reaction MoCp2Cl2(g) + 2 chd(g) → Mo(s) + 2 C6H6(g) + 2 CpH(g) + 2 HCl(g), chd: 1,3-cyclohexadiene by r2SCAN+rVV10//rev-vdW-DF2 (remark: this method missed its lab check, putting depositions too far uphill) => electronic reaction energy ΔEr 1.11 eV, Gibbs free energy change at 200 °C for gaseous reactants and products each at 1 bar -1.34 eV, Gibbs free energy change at 300 °C for gaseous reactants and products each at 1 bar -1.78 eV, Gibbs free energy change at 400 °C for gaseous reactants and products each at 1 bar -2.22 eV
reaction Cu(hfac)(vtms)(g) + 1/2 chd(g) → Cu(s) + Hhfac(g) + vtms(g) + 1/2 C6H6(g), Hhfac: hexafluoroacetylacetone (enol), chd: 1,3-cyclohexadiene, hfac: hexafluoroacetylacetonate, vtms: vinyltrimethylsilane, SiC5H12 by RPBE//rev-vdW-DF2 (remark: this method missed its lab check, putting depositions too far uphill) => electronic reaction energy ΔEr -0.25 eV, Gibbs free energy change at 200 °C for gaseous reactants and products each at 1 bar -1.13 eV, Gibbs free energy change at 300 °C for gaseous reactants and products each at 1 bar -1.30 eV, Gibbs free energy change at 400 °C for gaseous reactants and products each at 1 bar -1.46 eV